DFT results

Cu$_3$HgC (No. 166), substitutional gold impurity at the mercury site, 1 in 7; PBE; density of states within about 0.4 eV of the Fermi energy 0.312 states/eV per atom
YAgSi (No. 189); r2SCAN (remark: doubtful: the average over energy may be far from the value at the Fermi level itself, and can even change the other way); density of states within about 0.4 eV of the Fermi energy 0.161 states/eV per atom
LaPd$_2$Zn (No. 194); PBEsol; density of states within about 0.4 eV of the Fermi energy 0.452 states/eV per atom
WMoSi4 (Cmme), neutral Si vacancy (next to 1 Mo, 5 Si and 4 W), 36-atom cell; PBEsol; density of states within about 0.4 eV of the Fermi energy 0.306 states/eV per atom
orthorhombic ZrRuP; r2SCAN+rVV10; density of states within about 0.4 eV of the Fermi energy 0.512 states/eV per atom
Ni$_3$PtGeSi$_3$ (No. 6); RPBE; density of states within about 0.4 eV of the Fermi energy 0.321 states/eV per atom
W$_2$MoSi$_6$ (No. 69); LDA; density of states within about 0.4 eV of the Fermi energy 0.134 states/eV per atom
PtPd$_2$ (No. 164), substitutional lead impurity at the platinum site, 25% Pb; PBE (remark: doubtful); density of states within about 0.4 eV of the Fermi energy 1.157 states/eV per atom
HfTa$_2$NbC$_4$ (No. 12); r2SCAN; density of states within about 0.4 eV of the Fermi energy 0.290 states/eV per atom
TiZrCN (No. 99); LDA; density of states within about 0.4 eV of the Fermi energy 0.267 states/eV per atom
Ti3W3Al2C4 (P-3m1), Zr substituting for Ti (6-fold site), 16.7% Zr; PBE; density of states within about 0.4 eV of the Fermi energy 0.410 states/eV per atom
Ru$_2$Ir$_5$Co$_5$ (No. 156); r2SCAN; density of states within about 0.4 eV of the Fermi energy 0.971 states/eV per atom; degree of spin polarisation around E$_F$ -5.72 %; largest atomic spin magnetic moment 2.056 Bohr magnetons